DFT results

HSE06+D3(BJ)//r2SCAN+rVV10 gives Zn_4 on bare Si(100)-p(2×2) featuring buckled surface dimers, no passivation (not reacted with the substrate) (remark: the same calculation in r2SCAN+rVV10 missed its lab check) a heaped or upright minus flat-lying energy difference of 0.82 eV. r2SCAN-D4//ωB97X-D3(BJ) predicts that the gas-phase dissociative electron attachment e⁻ + ZrCl3(dmae) → ZrCl2(dmae)⁻ + Cl (dmae: 2-dimethylaminoethoxo) (remark: not checked against measurements) has a thermochemical threshold at 0 K of 4.46 eV. r2SCAN on HSE06 geometries predicts that a substitutional chromium impurity at the indium site in c-indium oxide (charge +2, spin 1/2, on the In site with 6 O at a mean 2.19 Å, about C2 symmetry, nucleus: In with 6 O at 2.16 to 2.33 Å, 3.73 Å from the atom with the most spin, mean of 2 alike) (remark: the isotropic part lacks core polarization) has an isotropic part of the ¹¹⁵In hyperfine interaction of 16.4 MHz and an anisotropic ¹¹⁵In hyperfine interaction constant b (A∥ = a + 2b) of 0.72 MHz. r2SCAN molecular dynamics predicts that one impact of a neutral 25 eV Ar atom on monoclinic HfO2(-111) hydroxylated with 2.3 nm⁻² terminal and 2.3 nm⁻² bridging OH, then with 4.6 nm⁻² of the OH exchanged for F (incident along the surface normal, aim point 0.1 Å from the topmost Hf, trajectory 1.88 Å from F (0.6 Å above the top) and 0.10 Å from Hf (0.4 Å below the top), T = 0 K, depth measured down from the topmost host atom (negative above)) (remark: one trajectory, not a mean) has a depth z of the projectile 39.4 fs into the simulation of -1.49 Å, a depth z of the projectile 48.5 fs into the simulation of -2.14 Å, a depth z of the projectile 57.4 fs into the simulation of -2.78 Å and a depth z of the projectile 66.3 fs into the simulation of -3.43 Å. HSE06 gives a substitutional germanium impurity at the silicon site complexed with a substitutional boron impurity at the silicon site in α-quartz silica (overall spin moment 2 μB when the defect charge is +1, 1 μB when it is 0, metastable arrangement when it is 0) (remark: the carrier changes its orbital on the way; from an extrapolated curve; such barriers missed their lab check, and real ones can be far lower) a Marcus barrier for valence-band hole capture by the 0 charge state of 0.14 eV. optB88-vdW//rev-vdW-DF2 gives the reaction Al(CH3CH(CH2)CH3)(acac)* → Al(acac)* + CH3CH(CH2)CH3* on Al/Cu-terminated η2-CuAl(001) (axes b < c < a) (acac: acetylacetonate) (remark: this method puts whole depositions too far uphill) a reaction energy for separately adsorbed reactants and products of 0.50 eV. r2SCAN gives YPt2Si2 [I4/mmm, no. 139] (remark: not checked against measurements; the lattice has imaginary phonons at 295 K in one or more functionals) a contribution of open sheets to the total Fermi surface area of 73 % and a closed hole pocket share of the Fermi surface area of 27 %. HISS gives Ge on Ga's site next to interstitial N in wurtzite GaN [P63mc] (net spin 2 μB at charge +2 and 1 μB at charge +1) (remark: the pair isn't bound at some charges; from an extrapolated curve; such barriers missed their lab check, and real ones can be far lower) a classical electron-capture energy barrier from the crossing of the configuration-coordinate curves, initial charge +2 of 0.68 eV. r2SCAN+rVV10 gives a surface Ge atom (bonded to 3 Ge, and to C of the adsorbate; 0.4 Å below the adsorbate-free surface's top heavy atom) beside reacted GaEt3 (split into C4H10Ga (on Ge) and C2H5 (on Ge)) on bare Ge(100), with buckled dimers (p(2×2)) (coverage 0.78 per nm²) (remark: other products may be lower) a min. Ge-Ge bond distance of 2.47 Å, a maximum bond distance r_max(Ge–Ge) of 2.51 Å and a distance from surface Ge to the bonded C atom of the adsorbate of 1.98 Å. r2SCAN predicts that an H atom (neighbours Ga at 1.66 Å (which has 3 O), Ga at 1.75 Å (3 O); nearest O at 2.68 and 2.69 Å; H at 2.26 Å) at an O vacancy holding two H (charge 0; as two H on metals; the missing O was bonded to 3 Ga; nearest metals Ga at 1.8 Å, Ga at 1.9 Å, Ga at 2.0 Å, Ga at 2.8 Å and Ga at 3.2 Å) in Ga2O3 (amorphous) (remark: such values missed their lab check, which had only other elements; a learned potential made the glass) has a ²H quadrupole coupling constant C_Q of 0.078 MHz and an electric field gradient asymmetry parameter of 0.20. r2SCAN on HSE06 geometries predicts that hydrogen in an interstitial position complexed with a substitutional gallium impurity at the titanium site in rutile titanium dioxide (charge -1, spin 1/2, about C1 symmetry, nucleus: H with 1 O at 0.98 Å, part of the defect, 5.62 Å from the atom with the most spin) has a ¹H isotropic hyperfine coupling constant of 0.01 MHz, a ¹H anisotropic hyperfine constant b (A∥ = a + 2b) of 0.30 MHz and a net unpaired spin inside the atomic Voronoi polyhedron of 0.000 electrons. r2SCAN predicts that a freestanding 1.88 nm (101) film of Os2Al3 [I4/mmm, no. 139] (31 atomic layers, symmetric Al termination, as-cut d12 = 0.59 Å to the subsurface Al layer, T = 300 K, I ∥ [010], atomic-sphere projection) (remark: magnetic here, unlike the bulk, perhaps spuriously; functionals differ widely on its moments) has a relative contribution of atomic layer 13 from the top (osmium) to the ballistic conductance of 6.7 %, a relative contribution of atomic layer 14 from the top (osmium) to the ballistic conductance of 7.3 %, a relative contribution of atomic layer 15 from the top (aluminum) to the ballistic conductance of 0.8 % and a relative contribution of atomic layer 16 from the top (aluminum) to the ballistic conductance of 0.3 %. ωB97X-D3(BJ) gives the RhCl(PF3)2·CH3CH(CH3)OH adduct preceding gas-phase protolysis to Rh(CH3CH(CH3)O)(PF3)2 and HCl (singlet state) a H-Cl internuclear distance for the bond formed in going from reactants to products of 2.38 Å and a H–Cl Mayer BO (bond made in the reaction) of 0.07. optB88-vdW//rev-vdW-DF2 predicts that atomic Cl on Cl-precovered (5.9 nm⁻²) Al/Rh-terminated RhAl(110) (surface cell area 1.01 nm²) (remark: the same calculation in rev-vdW-DF2 missed its lab check on clean surfaces) has a binding energy to the surface (negative if bound) of -2.93 eV and a shift in adsorption energy vs. the clean surface (positive if weaker) of 0.57 eV. RPBE on r2SCAN geometries predicts that Au migration by the interstitial mechanism in RhSi [Pnma] (axes b < a < c) (remark: not checked against measurements) has a migration energy along [010] of 0.83 eV, a migration barrier in all three dimensions of 1.58 eV and a solution energy at the highest saddle point, relative to bulk Au of 4.43 eV. r2SCAN predicts that an In atom (bonded to 6 O at 2.13 to 2.44 Å) in amorphous In-Zn oxide (In:Zn = 1:3) (defect-free, quenched sample 6) (remark: such values missed their lab check, which had only other elements; a learned potential made the glass) has a ¹¹⁵In C_Q of 274 MHz and an electric field gradient asymmetry parameter of 0.15.